With optB88-vdW//r²SCAN+rVV10, we obtain for the reaction [C4H9S]* + Hf(OiPr)4 → OiPr* + [C4H9S]Hf(OiPr)3 (Hf(OiPr)4 = tetraisopropoxohafnium) at a full inhibitor layer of butanethiol (bound by BuSH → C4H9S* + ½ H2; 5.7 per nm²), less one molecule per cell, on bare Ru(0001) (1.57 nm² cell) (remark: not checked against measurements; a structure isn't fully relaxed; from a constrained structure, not a true saddle) an energy of the transition state with respect to the separated reactants of 3.67 eV and an activation energy from the adsorbed state of 5.05 eV. Calculations on t-phase Hf₀.₅Zr₀.₅O₂ (space group P42/nmc) with 9.38 cation% Al and 9.38 cation% P (0 GPa, Hf₁₃Zr₁₃Al₃P₃O₆₄ quasirandom supercell, single configuration) with r2SCAN meta-GGA (remark: not checked against measurements; the tetragonal cell is distorted, and is tetragonal only on average) yield a shortest axis of the pseudocubic unit cell of 4.976 angstrom, a median of the three pseudocubic lattice parameters of 5.105 angstrom and a pseudocubic long-axis length of 5.188 angstrom. With r²SCAN-D4/SMD//B3LYP-D4 with 12 explicit outer waters, we obtain for the reaction [InCl(H₂O)₅]²⁺ ⇌ [InCl(OH)(H₂O)₄]⁺ + H⁺ in aqueous solution (remark: the same calculation in ωB97M-V/SMD missed its lab check; the method's mean absolute error on like measurements is 2.6 log units) an acid dissociation constant (pKa) at 25 °C of 1.6. Calculations on the reaction [C2H5O]* + MoO2Cl2 → Cl* + [C2H5O]MoO2Cl at a full inhibitor layer of ethanol (bound by EtOH + OH* → C2H5O* + H2O; 3.4 per nm²), less one molecule per cell, on amorphous WO₃ with 4.1 OH/nm² (model of the native oxide on W) (supercell area 1.46 nm², p_gas = 10 Pa) with transition-state theory on r²SCAN+rVV10 (remark: not checked against measurements; from a constrained structure, not a true saddle; one patch of a glass that a learned potential made; the true top may be higher; with estimated vibrations) yield a log10 of the site-normalized net reaction rate in s⁻¹ at 250 °C, with competing channels neglected of -3.0, a log10 of the site-normalized net reaction rate in s⁻¹ at 400 °C, with competing channels neglected of -2.5 and a log10 of the site-normalized net reaction rate in s⁻¹ at 550 °C, with competing channels neglected of -2.2. Calculations on the etch step (*N)SiF3 + HF(g) → *NH + SiF4(g) (HF breaking the last Si-N back bond; once the site has reacted with 2 HF) on amorphous Si₃N₄ with surface concentrations [F] = 4.3 nm⁻² and [NH] = 4.3 nm⁻² (at the silicon atom originally bound to fluorine at 1.57, 1.58 and 1.58 Å and to nitrogen at 1.67 Å, with the 1.67 Å bond being cleaved, 1.16 nm² slab model) with r²SCAN+rVV10 (remark: its edge-sharing tetrahedra may be unusually reactive; one patch of a glass that a learned potential made; one site of one small amorphous model; the surface is metastable, as it has a lower form) yield a zero-point correction ΔE_ZPE to the energy of reaction from isolated reactants to isolated products of 0.08 eV. Calculations on Cu-site Co (CoCu) in tetragonal copper dialuminide (CuAl₂) (I4/mcm, no. 140) with RPBE (remark: not checked against measurements) yield a relative formation energy of Co (most stable site = 0) under extreme Cu-rich conditions, at which a native defect forms at no energy cost of 0.00 eV, a relative formation energy of Co (most stable site = 0) under extreme Al-rich conditions, at which a native defect forms at no energy cost of 0.00 eV and a ΔEf relative to the most stable Co site (midpoint chemical potentials) of 0.00 eV. Calculations on gaseous RuO2H2 (name: dihydridodioxoruthenium) with binary-encounter-Bethe (BEB) theory on Hartree-Fock orbitals with an ωB97M-V threshold (remark: not checked against measurements; its ionization threshold is unsure; Hartree-Fock's electronic state may differ from DFT's) yield a total electron ionization cross section at 100 eV of 7.31 Å², a total electron ionization cross section at 200 eV of 6.32 Å², a total electron ionization cross section at 500 eV of 3.98 Å² and a total electron ionization cross section at 1000 eV of 2.49 Å². With r²SCAN+rVV10, we obtain for N₂H₄ adsorbed on silicon (100)-(2×1) terminated with one H per dimer atom (intact molecule, surface coverage 0.85 nm^-2) (remark: not checked against measurements) an Ead (negative values indicate attraction to the surface) of -0.31 eV. With HSE06-D3(BJ)//r²SCAN+rVV10, we obtain for the reaction O-Hf(NEtMe)3* + HCOOH → O-Hf(NEtMe)2(O2CH)* + HNEtMe (co-reactant's ligand exchange; following O-H* + Hf(NEtMe)4 → O-Hf(NEtMe)3* + HNEtMe; the grafted Hf is bonded to one O and one OH of the surface) on α-cristobalite SiO₂(101) terminated by 4.9 non-geminal single silanol groups per nm² (surface supercell of 1.63 nm²) (remark: not checked against measurements; other bonds change too) an energy of reaction between isolated reactants and isolated products of -1.75 eV and a pre-desorption reaction energy, from separated reactants to adsorbed products of -1.59 eV. With r²SCAN+rVV10, we obtain for a surface W atom (bonded to 10 W, and to Cl of the adsorbate; level with the adsorbate-free surface's top heavy atom; one of 3 alike) beside the adsorbed product of the step MoO2Cl2 → MoO2Cl* + Cl* on bare W(110) (coverage 0.88 per nm²) (remark: the product may have lower forms) a W-W bond length (min) of 2.70 angstrom, a maximum bond distance r_max(W–W) of 3.17 angstrom and a surface–adsorbate W–Cl bond length of 2.57 angstrom. With LAK with a full core hole on r²SCAN geometries, we obtain for the O atom (of those within 4 Å) whose 1s level changes most at an O vacancy (charge +2) in a-InGaO (In:Ga = 1:1) (remark: such values missed their lab check; a learned potential made the glass; some sites include a lasting rearrangement of the glass) a spectral center of mass of the oxygen K-edge XAS within 528–548 eV, after 1 eV broadening and alignment to the measured ZnO peak, mean over 16 sites of 538.50 eV, a centre of gravity of the oxygen K-edge X-ray absorption from 528 to 548 eV, with 1 eV broadening and the energy scale set by the measured ZnO peak, smallest of 16 site values of 538.03 eV, a highest O K-edge XAS centroid among 16 sites (528–548 eV window, 1 eV broadening, aligned to the experimental peak of ZnO) of 539.22 eV, a site-to-site variation (1σ) in the O K-edge XAS centroid energy across 16 sites of 0.31 eV, a centre of gravity of the oxygen K-edge absorption spectrum in the range 528–548 eV (broadened by 1 eV, calibrated to the experimental ZnO peak), mean for the 4 sites with 2 In and 1 Ga nearest neighbours of 538.38 eV and a centre of gravity of the oxygen K-edge absorption spectrum in the range 528–548 eV (broadened by 1 eV, calibrated to the experimental ZnO peak), mean for the 6 sites with 1 In and 2 Ga nearest neighbours of 538.78 eV. Calculations on the reaction [C6H6N]* + HfCl4 → Cl* + [C6H6N]HfCl3 at a full inhibitor layer of aniline (bound by aniline + OH* → C6H6N* + H2O; 4.2 per nm²), less one molecule per cell, on Cu₂O(100) with 5.6 bridging OH/nm² (model of native copper oxide) (supercell area of 1.43 nm²) with r²SCAN+rVV10 (remark: not checked against measurements; a surface atom is drawn up, over an unknown barrier; from a constrained structure, not a true saddle; the products lie above the transition state) yield an energy of the transition state with respect to the separated reactants of -0.38 eV. Calculations on Al(CH₃)BrCl_ads → Al(CH₃)Br_ads + Cl_ads on aluminum-terminated Al₃Ti(110) with harmonic transition-state theory on RPBE//rev-vdW-DF2 yield a 200 °C forward rate constant, log10(k/s⁻¹) of 10.6, a 300 °C forward rate constant, log10(k/s⁻¹) of 11.0, a 400 °C forward rate constant, log10(k/s⁻¹) of 11.3, a lg(k_rev/s⁻¹) at 300 °C, site-normalised, unit coverages of 11.9 and a reactive sticking coefficient at 300 °C (log10) of 0.0. Calculations on the gas-phase reaction SOCl2 → SOCl + Cl with ωB97M(2)//PBE0-D3(BJ) (remark: not checked against measurements) yield a reaction enthalpy for bond cleavage at 298 K of 210.0 kJ/mol. With RPBE//r²SCAN+rVV10, we obtain for the reaction NH3(g) → N(surface) + 3/2 H2(g) on Ir(111) slab, initially bare, with N surface coverage of 3.9 atoms per square nanometre (cell area 0.76 nm²) (remark: r2SCAN+rVV10 missed its lab check) a mean differential reaction energy over the range from zero to this coverage of 1.06 eV. With detailed balance with unit sticking on rev-vdW-DF2, we obtain for CH₃CCH adsorbed on the Al/Rh-terminated RhAl(110) surface (remark: this method missed its lab check on binding energies) a base-10 logarithm of the desorption rate constant in s⁻¹ at 200 °C of -6.6, a base-10 logarithm of the desorption rate constant in s⁻¹ at 300 °C of -2.4 and a base-10 logarithm of the desorption rate constant in s⁻¹ at 400 °C of 0.5.